Task: estimate the PBEsol result for AgTeSe4 (110) (P2/c) (4.0 Å film).
Answer: work function 4.92 eV

Q: What does r2SCAN+SOC give for the (110) surface of Nb5Cu (P4/mmm) (9.3 Å film)?
A: The work function is 4.47 eV.

Task: estimate the HSE06 result for PdZrAs2 (101) (P4/nmm) (14.2 Å film).
Answer: work function 4.91 eV

Q: What does r²SCAN give for LaMnRuP2 (100) (I-4m2) (4.0 Å film)?
A: The work function is 3.69 eV.

Task: estimate the vdW-DF3-opt1 result for ScZrRuAg (110) (P4mm) (4.5 Å film).
Answer: work function 3.83 eV

Q: What does TM give for a film with its surfaces parallel to the (001) planes of Ti2As (about 14 Å thick, with V for the outermost Ti)?
A: The work function is 3.56 eV.

Task: estimate the PBEsol result for a film with its surfaces parallel to the (100) planes of VRh2 (about 10 Å thick, with Cu for the outermost Rh).
Answer: work function 4.68 eV

Task: estimate the BEEF-vdW result for PbSn5Se6 (010) (C2/m) (19.0 Å film) (remark: doubtful).
Answer: work function 4.51 eV

Task: estimate the r2SCAN+D3(BJ) result for Y4Ga2O (100) (I4/mmm) (9.0 Å film) (remark: doubtful: the cells may differ in a second way, such as a distortion that only some of them made, so their differences needn't come from the stated change).
Answer: work function 2.78 eV

Q: What does HSE06 give for ZrNbO4 (001) (C2/m) (6.4 Å film) (remark: doubtful: a missing or small moment may come from starting with too little spin, or none)?
A: The work function is 1.92 eV.

Q: What does PBEsol give for CoAgCu2 (11-20) (R3m) (6.5 Å film)?
A: The work function is 4.46 eV.

Q: What does r²SCAN give for WMn2Al (110) (Fm-3m) (8.3 Å film) (remark: doubtful)?
A: The work function is 4.92 eV.